{"compound": "monoclinic Sr4Y4Mn2Fe3Zr3O24", "space_group": "Cc, monoclinic", "method": "HSE06", "net magnetic moment μ [μB/atom]": 0.00}
{"compound": "monoclinic Sc2MoO6", "space_group": "P21/c, monoclinic", "method": "r²SCAN", "net magnetic moment μ [μB/atom]": 0.00}
{"compound": "trigonal MnAuNbS4", "space_group": "P3m1, trigonal", "method": "r2SCAN+rVV10", "remark": "the magnetic order is undecided", "net magnetic moment μ [μB/atom]": 0.12}
{"compound": "Be2AlO2N", "space_group": "P3m1", "method": "r²SCAN", "net magnetic moment μ [μB/atom]": 0.00}
{"compound": "monoclinic Ni2Pd7Te", "space_group": "C2/m, monoclinic", "method": "PBEsol", "remark": "the magnetic order is undecided", "net magnetic moment μ [μB/atom]": 0.22}
{"compound": "triclinic Cr2Ru2O11", "space_group": "P-1, triclinic", "method": "r2SCAN+U+rVV10", "net magnetic moment μ [μB/atom]": 0.00}
{"compound": "Co3(BO3)2", "space_group": "Pnnm", "method": "r2SCAN+U", "remark": "the magnetic order is undecided", "net magnetic moment μ [μB/atom]": 0.27}
{"compound": "tetragonal Fe3Co2Si3", "space_group": "I-42d, tetragonal", "method": "r²SCAN", "net magnetic moment μ [μB/atom]": 0.76}
{"compound": "orthorhombic TcMn6Os", "space_group": "Amm2, orthorhombic", "method": "r²SCAN", "net magnetic moment μ [μB/atom]": 0.81}
{"compound": "orthorhombic TiTaMn6", "space_group": "Pmm2, orthorhombic", "method": "r²SCAN", "net magnetic moment μ [μB/atom]": 0.00}
{"compound": "monoclinic hafnium tritelluride", "space_group": "P21/m, monoclinic", "method": "rev-vdW-DF2", "net magnetic moment μ [μB/atom]": 0.00}
{"compound": "tetragonal TiNb2O6", "space_group": "P42/mnm, tetragonal", "method": "r2SCAN+U+rVV10", "net magnetic moment μ [μB/atom]": 0.00}
{"compound": "Y2NiRh3Ge4", "space_group": "P-4m2", "method": "r²SCAN", "remark": "the magnetic order is undecided", "net magnetic moment μ [μB/atom]": 0.10}
{"compound": "cubic Cs6MgSn8", "space_group": "Pa-3, cubic", "method": "r²SCAN", "net magnetic moment μ [μB/atom]": 0.00}
{"compound": "ScAlP", "space_group": "P21/c", "method": "r2SCAN+rVV10", "net magnetic moment μ [μB/atom]": 0.00}
{"compound": "monoclinic CoSiTe4", "space_group": "P2/c, monoclinic", "method": "r2SCAN+rVV10", "net magnetic moment μ [μB/atom]": 0.00}